r2SCAN on HSE06 geometries predicts that a Mn substitutional (Mn_Ge) in diamond-cubic Ge in Fd-3m (at the measured lattice, charge -1, spin 2, about Cs symmetry, nucleus: Ge with 3 Ge at 2.42 to 2.46 Å and 1 Mn at 2.46 Å, 2.46 Å from the atom with the most spin, mean of 2 alike) (remark: the isotropic part lacks core polarization) has a ⁷³Ge Fermi contact hyperfine interaction of 5.16 MHz and a ⁷³Ge anisotropic hf coupling A_aniso (A∥ = A_iso + 2A_aniso) of 0.65 MHz.

HSE predicts that a substitutional Ti impurity at the Ge site (Ti_Ge) in α-quartz GeO2 in P3121 (charge +1, spin 1/2, about C1 symmetry, nucleus: Ge with 4 O at 1.71 to 1.85 Å, 1.85 Å from the atom with the most spin) (remark: a lower, rearranged state exists; the isotropic part lacks core polarization) has a ⁷³Ge Fermi contact hyperfine interaction of 11.7 MHz and a ⁷³Ge anisotropic hf coupling A_aniso (A∥ = A_iso + 2A_aniso) of 0.38 MHz.